## splitting of Ti(CH3)Cl2* into TiCl2* and CH3* on the Al3Ti(110) surface with aluminum as the outermost layer
r²SCAN+rVV10//rev-vdW-DF2 results
remark: the same calculation in rev-vdW-DF2 missed its lab check; may include the slab's own magnetism
activation barrier from the adsorbed reactant: 0.56 eV

## second intermediate in the aqueous cleavage of the Si-Ge bond of Si(OSiH3)3-GeH3 (a cluster model of SiGe under its native oxide) by F⁻, 3 further explicit waters, etchant at 1 mol/L, associative path; at this point: with the bond broken and a new group on the center
B3LYP-D4/C-PCM results
Si-Ge distance (bond to the leaving group): 4.129 Å
Si-F distance (new bond): 1.608 Å
angle between the new bond and the bond to the leaving group: 168 degrees

## neutral Cu atom interacting with a neutral Tc atom in vacuum, lowest electronic state found, relative to the separate atoms
scalar-relativistic LDA results
remark: not checked against measurements
interaction energy (2.2 Å apart): -2.635 eV

## rock-salt LuTe, r2SCAN structure
HSE06 hybrid DFT results
remark: without dispersion, so weakly bound layers or chains may lie too far apart; the lattice has imaginary phonons at 295 K in one or more functionals
ballistic conductance per area (across the (001) plane): 0.593 ×10¹⁵ S/m²
ballistic conductance per area (across the (110) plane): 0.666 ×10¹⁵ S/m²
ballistic conductance per area (across the (111) plane): 0.697 ×10¹⁵ S/m²